Compound  Case  Functional  Remark  log10 r (r in s⁻¹ per free site) from the gas phase at 1 Torr, 25 °C  log10 r (r in s⁻¹ per free site) from the gas phase at 1 Torr, 250 °C  log10 r (r in s⁻¹ per free site) from the gas phase at 1 Torr, 600 °C  log10 k_ads→TS (s⁻¹) at 25 °C, adsorbed state as reactant  log10 k_ads→TS (s⁻¹) at 250 °C, adsorbed state as reactant
Si0.5Ge0.5(100)-(2×1) with one H per dimer atom  etch step (*Ge)(*GeH)(*Si)SiH + H2O(g) → (*Ge)(*Si)SiH(OH) + *GeH2 (H2O breaking the Si-Ge dimer bond), at a site where one Si atom starts bonded to H at 1.49, Si at 2.36, Ge at 2.40, Ge at 2.45 Å, 1.22 nm² cell  transition-state theory on ωB97M-V//r2SCAN+rVV10  r2SCAN+rVV10 missed its lab check on barriers; one random arrangement of the alloy  -15.8  -7.8  -3.5  -9.4  -0.6